Calculated properties

SnF4(001), reaction Sn(OCH3)3* + F* → Sn vacancy + SnF(OCH3)3(g) at a top Sn atom (originally bonded to 6 F), 1.65 nm² cell
functional: rev-vdW-DF2//r2SCAN+rVV10
remark: not checked against measurements
desorption energy (E_des) of the etch product: 3.85 eV

reaction SiH3CH3* → CH3* + SiH3* on Si-terminated tetragonal MoSi2(112) precovered with 6.5 CH3 per nm², 1.24 nm² cell
functional: optB88-vdW//rev-vdW-DF2
remark: the same calculation in rev-vdW-DF2 missed its lab check on clean surfaces' barriers; the layer has a lower arrangement that the search missed; the barrier may be far too high, as the path may not begin at the reactant's lowest pose; the surface itself rearranges; counts from the reactant's rearranged layer; the top may be too high, as its layer is in a higher form than the reactant's; may include a further rebuilding of the surface
ETS relative to the gas-phase reactant: 2.77 eV
transition-state energy relative to that on the clean surface, both referenced to the gas phase: 1.80 eV

amorphous In-Zn oxide (In:Zn = 1:3), Zn atom (bonded to 4 O; 2.45 Å from the defect) at interstitial H (charge +1; as a hydroxyl; nearest metals Zn at 2.4 Å, Zn at 2.5 Å, In at 2.6 Å, In at 2.7 Å and In at 2.7 Å)
functional: LAK on r2SCAN geometries
remark: such values missed their lab check; a learned potential made the glass
C_Q (e²qQ/h) of ⁶⁷Zn: 19.8 MHz

an O vacancy with added H near the interface of amorphous Al2O3 on amorphous SiO2, 2.6 Å into the amorphous Al2O3 from interface 1
functional: r²SCAN
remark: one site in one model; includes a wider rearrangement of the stack; a lower structure may be missing; not checked against measurements
binding energy of H relative to a free H atom (positive if bound), Fermi level at midgap of amorphous Al2O3: 2.54 eV

clean β-Ga2O3(010) slab, ordered monolayer of the sulfonic acid C6H6O3S (R-SO3H → RSO3* + H*, R = phenyl, H* on a surface anion), 4.37 molecules per nm², 3 per cell
functional: BEEF-vdW on rev-vdW-DF2 geometries
remark: this kind of calculation missed its lab check; such changes were mostly too negative
work function change upon coating (vacuum level shift, no band bending): -1.72 eV

adsorbate-free amorphous InGaZnO4, band of the umbrella of CH3 bonded to Ga (one mode per cell) at the reacting site before the step AlMe2* → AlMe* + Me* (earlier: AlMe3 monomer dissociates at its bond to Me), 1.2 nm² cell
functional: rev-vdW-DF2
remark: not checked against measurements; one small patch, and a learned potential made the glass
integrated IR absorption intensity per cell, polarised along the surface normal: 0.2 km/mol

trimethylsilylated amorphous SiO2 (2.1 OSi(CH3)3 nm⁻², 2.1 OH nm⁻²), etch step (*O)3Si(OH) + HF(g) + HF(g) → (*O)2SiF(OH) + *OH + HF(g) (HF breaking the Si-O back bond, with a second HF as the proton's relay), at the Si that starts bonded to O at 1.60, O at 1.61, O at 1.62 and O at 1.65 Å, whose 1.60 Å bond breaks, 1.45 nm² cell
functional: HSE06-D3(BJ)//r2SCAN+rVV10
remark: one patch of a glass that a learned potential made; one site of one small amorphous model
theoretical electronic band gap of the thin slab prior to the step, with surface states included: 6.50 eV
HOMO level of the slab before the etch step (E_vac = 0): -7.68 eV
E_LUMO (slab, before reaction, vs. vacuum): -1.18 eV
theoretical band gap Eg of the thin slab after reaction (surface states included, any gas-phase product removed): 6.45 eV
slab HOMO energy vs. vacuum after reaction, with any gas-phase product removed: -7.59 eV
lowest unoccupied orbital energy ε_LUMO of the slab relative to E_vac (post-step, any volatile product removed): -1.13 eV

surface reaction Al(CH3)2Cl* → Al(CH3)2* + Cl* on aluminum-terminated RuAl(100) precovered with 2.5 acac/nm², 1.61 nm² cell, acac: acetylacetonate
functional: harmonic transition-state theory on r2SCAN+rVV10//rev-vdW-DF2
remark: the same calculation in rev-vdW-DF2 missed its lab check on clean surfaces' barriers; the saddle has no imaginary mode on a rigid slab; may be too fast, as any rise to the separated fragments isn't counted
log10 k_fwd (s⁻¹) at 200 °C: 1.8
log10 k_fwd (s⁻¹) at 300 °C: 3.6
log10 k_fwd (s⁻¹) at 400 °C: 4.8

ZnO (P63mc), N on O's site at the threading edge (a-type) dislocation, Burgers vector 1/3⟨11-20⟩, line along [0001], glide plane (1-100), core structure: 8 ring, one defect per 10.4 Å of line
functional: HSE06 on r2SCAN geometries
remark: the same calculation in r2SCAN missed its lab check in Si
Eb to the dislocation (Eb > 0 attractive), EF at midgap, q_core = -1, q_bulk = 0: 0.67 eV
segregation energy to the dislocation for charge state +1, sign chosen so that positive means attraction: 1.89 eV
segregation energy to the dislocation for charge state 0, sign chosen so that positive means attraction: 0.43 eV
segregation energy to the dislocation for charge state -1, sign chosen so that positive means attraction: 0.77 eV

amorphous form of In2O3, O atom (bonded to 4 In; 3.63 Å from the defect) at an O vacancy (charge +2; the missing O was bonded to 3 In; nearest metals In at 2.0 Å, In at 2.1 Å, In at 2.2 Å, In at 3.4 Å and In at 3.6 Å)
functional: HSE06 on r2SCAN geometries
remark: such values missed their lab check; a learned potential made the glass
¹⁷O quadrupolar coupling constant C_Q: -1.65 MHz

atomic I coadsorbed with a pre-existing F adlayer (14.8 atoms nm⁻²) on Si-terminated Mo3Si(110), 1.35 nm² cell
functional: rev-vdW-DF2
remark: the surface itself rearranges; the layer has a lower arrangement that the search missed; may include a further rebuilding of the surface
smallest bond length between I of the adsorbate and Mo of the surface: 2.78 angstrom
smallest bond length between I of the adsorbate and Si of the surface: 3.00 angstrom

a-Ga-Zn-O (cation ratio Ga:Zn = 5:1), Ga atom (neighbours O at 1.85, 1.88 and 1.89 Å; H at 1.56 Å; nearest metal Ga at 2.92 Å; 1.56 Å from the defect) at interstitial H (charge -1; as H on metal; nearest metals Ga at 1.6 Å, Ga at 2.6 Å, Ga at 2.7 Å, Ga at 2.8 Å and Zn at 2.9 Å)
functional: LAK ΔSCF on r2SCAN geometries
remark: not checked against measurements; a learned potential made the glass; usually not the lowest form at this charge; without the cell's charged background, about 0.2 eV higher per unit of positive charge
EB(Ga 2p) − ⟨EB(Ga 2p, defect-free film)⟩: 0.16 eV

gaseous CrH2, name: chromium dihydride
functional: binary-encounter-Bethe (BEB) theory on G0W0 levels//ωB97X-D3(BJ)
remark: not checked against measurements
total electron-impact ionization cross section at 70 eV: 5.48 Å²
total electron-impact ionization cross section at 100 eV: 5.37 Å²
total electron-impact ionization cross section at 200 eV: 4.45 Å²
total electron-impact ionization cross section at 500 eV: 2.77 Å²
total electron-impact ionization cross section at 1000 eV: 1.73 Å²

HfZrO4 (P21), K on Zr's site, an ordered alloy
functional: DD-RSH-CAM
distance between K and its nearest neighbor O in the -3 charge state: 2.30 angstrom
distance of the K atom from the lattice site, charge -3: 0.09 angstrom

WS2, recoiling S atom, 2H polytype, bonded to 3 W, 150-atom cell at 0 K, at r2SCAN+rVV10's lattice, kicked about 3° off [0001], 47° from pointing at a bonded neighbour, on a line that passes 0.2 Å from the S atom 3.1 Å ahead
functional: r2SCAN molecular dynamics
remark: not checked against measurements
total formation energy of the relaxed defects left by a recoil of 35.7 eV: 6.51 eV

hydroxylated m-HfO2(-111) surface (OH coverage: 2.3 nm⁻² terminal, 2.3 nm⁻² bridging), band of the bend of OH bonded to two Hf (the higher in wavenumber of 2 such; 2 modes per cell) at the reacting site before the step O-H* + SiCl4 → O-SiCl3* + HCl, 1.3 nm² cell
functional: r2SCAN+rVV10
remark: such values missed their lab check in r2SCAN+rVV10
intensity-weighted mean harmonic frequency: 1084 cm^-1
harmonic wavenumber after deuteration (H → D): 786 cm^-1

a-In-Zn-O (cation ratio In:Zn = 1:5), O atom (bonded to 4 Zn; 3.88 Å from the defect) at interstitial H (charge +1; as a hydroxyl; nearest metals Zn at 2.3 Å, Zn at 2.3 Å, Zn at 2.6 Å, Zn at 2.6 Å and Zn at 2.7 Å)
functional: r²SCAN
remark: such values missed their lab check; a learned potential made the glass
¹⁷O quadrupolar coupling constant C_Q: -2.14 MHz
EFG tensor asymmetry: 0.86

bare monoclinic ZrO2(-111), surface Zr atom (bonded to 6 O, and to N of the adsorbate; 0.8 Å below the adsorbate-free surface's top heavy atom; one of 2 alike) beside intact adsorbed Zr(NMe2)4, coverage 0.75 per nm²
functional: HSE06 ΔSCF on r2SCAN+rVV10 geometries
remark: its lab check passed, but had no case like this; its calibration, in a metal, may not carry over; at best metastable, as a reacted form is lower; less sure for a transition metal in a compound
Zr 3d5/2 core-level binding energy (CLBE, from the surface's pre-adsorption vacuum level, aligned to one measured peak): 186.49 eV

F⁻-induced Al–N bond scission in the AlN model cluster AlF2(H2O)-NHAl(OH)2(H2O) in water, 3 further explicit waters, etchant at 1 mol/L, a path on which the metal first binds the new group
functional: LC-ωPBE-D3(BJ)/SMD//B3LYP-D4
remark: this method missed its lab check; includes the metal's uptake of water; the metal may hold too few waters; forms with a further bridge, which can be much lower, were left out
ΔG of the reactant complex vs. separated reactants (25 °C): -8.5 kJ mol⁻¹
free energy of activation from the separated reactants to the first transition state at 25 °C (Al–F bond formation with 2 hydrogen transfers): 24.1 kJ mol⁻¹
Gibbs energy with respect to the infinitely separated reactants of the intermediate with the bond intact and a new group other than water coordinated to the metal at 25 °C: -27.8 kJ mol⁻¹
relative free energy of TS2 at 25 °C (Al-N cleavage, separated reactants taken as zero): 23.6 kJ mol⁻¹
ΔGPC relative to isolated reactants (T = 25 °C): -62.5 kJ mol⁻¹

reaction of H2O2 with Zn(OH)(TeH)(H2O)2 in water to give H2O and Zn(OH)(OTeH)(H2O)2, undissociated molecules at 1 mol/L in pure water, no explicit solvent
functional: LC-ωPBE-D3(BJ)/SMD//B3LYP-D4
remark: checked against only a few measurements
ΔG_rxn at 25 °C: -184.0 kJ mol⁻¹

monoclinic HfO2(001) sandwiched between Ti3AlC(001) electrodes, C atom (bonded to 1 Si at 1.99 Å and 5 Ti at 2.01 to 2.10 Å; bonded to the added Si; 2.0 Å into the electrode from the electrode's outer plane) at Si on Ti's site (in the electrode's outer plane) in a stack
functional: r2SCAN ΔSCF
remark: atoms' shifts narrowly missed their lab check; one small model of the interface; atoms move off their sites; the stack's own moments are left out
C 1s XPS peak position in binding energy (EF = 0, calibrated to one measured peak): 282.31 eV
C 1s core-level shift (CLS) referenced to the mean binding energy within the electrode in the absence of the defect: 0.32 eV

Si0.5Ge0.5(100)-2×1 with one Cl saturating the dangling bond of each dimer atom, etch step (*Ge)2SiCl2 + Cl2(g) → (*Ge)SiCl3 + *GeCl (Cl2 breaking the Si-Ge back bond; once the site has reacted with 1 Cl2), at the Si that starts bonded to Cl at 2.03, Cl at 2.09, Ge at 2.37 and Ge at 2.43 Å, whose 2.43 Å bond breaks, 1.22 nm² cell
functional: r2SCAN+rVV10
remark: includes the strain of a crowded layer; its k-points omit Γ, so the gap may be too wide; one random arrangement of the alloy
theoretical electronic band gap of the thin slab prior to the step, with surface states included: 1.47 eV
theoretical energy gap Eg of the thin slab with its surface states at the transition state: 1.13 eV
theoretical Eg of the thin slab with adsorbed products, surface states included: 1.56 eV

[Pd(C2H8N2)2]²⁺ complex in water, square planar, singlet, ligand bound by 4 amine N; ligand, in any protonation state: ethylenediamine
functional: B3LYP-D4/C-PCM with no outer waters
r(N–H) for the most positive H: 1.024 angstrom
E_ZPE: 612.3 kJ mol⁻¹
CN_Pd: 4

P42/nmc tetragonal Hf0.5Zr0.5O2 containing 3.12% gallium and 3.12% phosphorus on the metal sites, stress-free, one quasi-random Hf15Zr15GaPO64 cell
functional: r2SCAN+rVV10
remark: this method missed its lab check
energy relative to the polar orthorhombic Pca2_1 phase: -28.8 meV per formula unit